Computed values

| crystal | system | method | remark | result |
|---|---|---|---|---|
| bare alpha-Al2O3 (0001) | surface Al atom (bonded to 3 O, and to S of the adsorbate; 0.6 Å above the adsorbate-free surface's top heavy atom) beside reacted H2S (split into SH (on Al) and H (on O)), at a coverage of 0.73/nm² | PBEsol ΔSCF on r2SCAN+rVV10 geometries | its lab check passed, but had no case like this; other products may be lower | aluminum 2p3/2 core-electron binding energy shift (ΔCEBE) from the same level in the substrate -0.19 eV |
| clean RuAl(110) | surface Al atom (bonded to 6 Ru and 3 Al, and to F of the adsorbate; 0.1 Å above the adsorbate-free surface's top heavy atom) beside adsorbed atomic F, at a coverage of 1.00/nm² | r2SCAN ΔSCF on r2SCAN+rVV10 geometries | its lab check passed, but had no case like this | aluminum 2p3/2 core-electron binding energy shift (ΔCEBE) from the same level in the substrate 0.70 eV; Al 2p3/2 CLS in the initial-state approximation, relative to the substrate peak 0.66 eV; final-state contribution to the Al 2p3/2 core-level shift relative to the substrate peak 0.04 eV |
| clean AlN(10-10) | surface Al atom (bonded to 3 N, and to F of the adsorbate; 0.1 Å above the adsorbate-free surface's top heavy atom; Al-N 1.84 to 1.91 Å, Al-adsorbate F 1.71 Å; one of 2 alike) beside reacted WF6 (split into F4W (on Al and N) and 2 × F (on Al)), at a coverage of 1.08/nm² | r2SCAN ΔSCF on r2SCAN+rVV10 geometries | its lab check passed, but had no case like this; other products may be lower | aluminum 2p3/2 core-electron binding energy shift (ΔCEBE) from the same level in the substrate 0.98 eV; Al 2p3/2 CLS in the initial-state approximation, relative to the substrate peak 0.58 eV; final-state contribution to the Al 2p3/2 core-level shift relative to the substrate peak 0.40 eV |
| clean NiAl(110) | surface Al atom (bonded to 8 Ni and 5 Al, and to N of the adsorbate; 2.0 Å below the adsorbate-free surface's top heavy atom) beside reacted NF3 (split into N (on Al and Ni) and 3 × F (on Al)), at a coverage of 1.08/nm² | r2SCAN ΔSCF on r2SCAN+rVV10 geometries | its lab check passed, but had no case like this; other products may be lower | aluminum 2p3/2 core-electron binding energy shift (ΔCEBE) from the same level in the substrate 0.37 eV; Al 2p3/2 CLS in the initial-state approximation, relative to the substrate peak 0.34 eV; final-state contribution to the Al 2p3/2 core-level shift relative to the substrate peak 0.03 eV |